DFT results

Cl substituting for S in shandite-type Ni3Sn2S2 (R-3m) (1 in 8) was studied in DFT-PBEsol, where its a equals 5.435 Å, its unit-cell parameter c equals 13.08 Å, its average distance from the impurity site to the 3 nearest atoms equals 2.237 Å and its per-atom volume change ΔV/V0 equals 0.794 %.
Within DFT-PBE, hafnium(IV) carbide (P63/mmc, #194) is found to have an a of 3.860 Å and a unit-cell parameter c of 4.645 Å.
Within DFT-PBE, Au incorporated on the Ru sublattice (site 2 of 6) in CoIrRu2 (P3m1, #156) (Au doping level: 5.56%) is found to have an a of 2.708 Å, a unit-cell parameter c of 25.46 Å, an average distance from the impurity site to the 12 nearest atoms of 2.719 Å and a per-atom volume change ΔV/V0 of 0.693 %.
P incorporated on the S sublattice (site 2 of 2) in Mg3S2Se (P3m1, #156) (sublattice concentration 1/8) was studied in DFT-r2SCAN, where its a equals 4.064 Å, its unit-cell parameter c equals 10.06 Å, its average distance from the impurity site to the 4 nearest atoms equals 2.540 Å and its per-atom volume change ΔV/V0 equals 1.069 %.
C8HfSi7 (Pm, #6) was studied in DFT-PBEsol, where its a equals 5.444 Å, its lattice parameter b equals 3.132 Å, its unit-cell parameter c equals 10.29 Å and its interaxial angle β in the conventional cell equals 90.43 °.
SnSi4CGe4 (Cm) was studied in DFT-PBE, where its a equals 12.85 Å, its lattice parameter b equals 3.838 Å and its unit-cell parameter c equals 9.582 Å.
Ag incorporated on the Cd sublattice (site 2 of 6) in ordered CdS0.5Se0.5 (P3m1, #156) (Ag doping level: 16.7%) was studied in DFT-r2SCAN, where its a equals 4.201 Å, its unit-cell parameter c equals 20.94 Å, its average distance from the impurity site to the 4 nearest atoms equals 2.596 Å and its per-atom volume change ΔV/V0 equals -1.784 %.
Within DFT-PBEsol, Se substituting for Br in Cs2IBr (I4/mmm) (under -0.8% of biaxial strain in the (001) plane, 1 in 8) is found to have an a of 6.165 Å, a unit-cell parameter c of 8.867 Å, an average distance from the impurity site to the 8 nearest atoms of 3.803 Å and a per-atom volume change ΔV/V0 of 0.421 %.